| Formula | Symmetry | Case | Functional | Remark | Energy of substitution [eV] |
|---|---|---|---|---|---|
| Cu3AsSe4 | I-42m | Ta substituting for Cu (site 2 of 2), 1 in 15 | BLYP | doubtful: it includes the strain energy of another functional's geometry | -1.44 |
| RhV₇ | Im3̄m | Ru dopant on a Rh site, 1 in 4 | DFT-r2SCAN | - | 0.04 |
| zinc-blende AlP | F4̄3m | Ir dopant on an Al site, 1 in 27 | DFT (LDA) | doubtful: it includes the strain energy of another functional's geometry | 2.50 |
| AsCu₃S₄ | I4̄2m | Se dopant on an As site, 1 in 4 | vdW-DF-cx | doubtful: it includes the strain energy of another functional's geometry | 1.19 |
| t-LaNbO₄ | - | Al dopant on a Nb site, 1 in 8 | N12 | doubtful: it includes the strain energy of another functional's geometry | 5.18 |
| L12 CrNi₃ | - | Mo dopant on a Cr site, 1 in 8 | DFT-HSE06 | doubtful | -0.80 |
| Mo2PtC | P-3m1 | S substituting for C, 1 in 9 | DFT-PBEsol | - | 1.83 |
| As₂BiSr₅ | Fmmm | Ge dopant on an As site, 1 in 8 | DFT-r2SCAN | - | 1.82 |
| B₂CoFe₄Si | Fmmm | P dopant on a B site, 1 in 8 | DFT-r2SCAN | - | 0.17 |
| A15 V3Pd | Pm-3n | Ir substituting for V, 1 in 24 | PET-OMat-S (machine-learned potential) | - | -0.73 |
| AlIn₂N₃ | R3 | As dopant on a N site (site 2 of 4), 1 in 24 | DFT-HSE06 | doubtful: it includes the strain energy of another functional's geometry | 2.73 |
| Rh₅Sn₃ | Cmmm | In dopant on a Sn site (8-fold site), 1 in 12 | DFT-HSE06 | - | 0.43 |